| Formula | Symmetry | Case | Theory | Result |
|---|---|---|---|---|
| CoAgNi4Ga2 | I4/mmm | - | PBEsol+SOC | density of states within about 0.4 eV of the Fermi level 0.997 states/eV per atom; largest spin moment on one atom 1.442 μB; largest orbital moment on one atom, in size 0.143 μB |
| Mn5SSe3Te | R3m | lattice fixed to that of Zn5SSe3Te | r²SCAN+rVV10 | net magnetic moment 2.48 μB per atom |